Calculated properties

MgMoTeO6 in P21212, interstitial H
functional: r²SCAN+rVV10 with HSE06 band edges
0–0 transition energy for hole capture starting from charge state 0: 2.78 eV
reorganization energy for hole capture by the q = 0 defect: 1.09 eV
average phonon energy for hole capture in charge state 0: 73 meV
lower limit of the Huang-Rhys parameter for hole capture at q = 0: 14.9
classical hole capture barrier from the configuration coordinate diagram (initial charge 0): 0.65 eV
luminescence peak if a centre of charge 0 captures a hole radiatively: 1.69 eV